1. Cd5S4Te(100) surface (No. 119), film thickness 6.3 Å: r2SCAN+rVV10 EA 3.98 eV
2. LiGaSi2O6 (C2/c), (001) surface, 9.9 Å film: PBEsol EA 4.15 eV
3. VNbO4(001) surface (No. 12), film thickness 6.2 Å: HISS (remark: doubtful: this k-mesh is coarse for a metal) EA 2.58 eV
4. InBr2 (Pnna), (001) surface, 15.5 Å film: r2SCAN+SOC EA 3.82 eV
5. RbLuO2(11-20) surface (No. 194), film thickness 6.8 Å: BEEF-vdW EA 1.76 eV
6. BaPdO3(010) surface (No. 12), film thickness 11.3 Å: HISS EA 3.19 eV
7. ytterbium dibromide(010) surface (No. 60), film thickness 8.1 Å: TM (remark: 4f levels left out) EA 2.81 eV
8. lead(IV) oxide, (010) slab, film thickness ~15 Å: BEEF-vdW EA 7.44 eV